DFT results

compound & system & theory & remark & result \\
\hline
O vacancy close to the o-HfO$_{2}$(100)/a-SiO$_{2}$ heterointerface & d = 5.7 Å from interface 1 into a-SiO$_{2}$, local coordination 2 × Si & HISS & one site in one model; a metastable level in HSE06; includes a wider rearrangement of the stack; not converged with the cell's size; the same calculation in HSE06 missed its lab check & E(0/-1) − E$_{v}$, orthorhombic HfO$_{2}$ 6.40 eV; E(-1/-2) − E$_{v}$, orthorhombic HfO$_{2}$ 5.79 eV \\
H interstitial near the o-HfO$_{2}$(100)/a-Al$_{2}$O$_{3}$ interface & 3.5 Å deep in the amorphous Al$_{2}$O$_{3}$ measured from interface #1, number of bonds: 1 to O for charge +1 e, 2 to Al for charge -1 e & r²SCAN & one site in one model; a metastable level in HSE06; the same calculation in HSE06 missed its lab check & E(0/-1) − E$_{v}$, orthorhombic HfO$_{2}$ 1.70 eV \\